DFT results

tetragonal BaTe₃(001) deposited on tetragonal CdSnP₂(100) | r2SCAN+rVV10 with HSE06 band edges | valence offset (film less substrate) -0.23 eV | conduction offset (film less substrate) -0.05 eV
Fd-3m TiW(100) [bcc (100)] on P4/nmm LaSF(001) | r2SCAN+rVV10 with HSE06 band edges (remark: this method failed a lab check: a barrier's change between two metals on one substrate) | electron barrier -0.29 eV | hole barrier 2.64 eV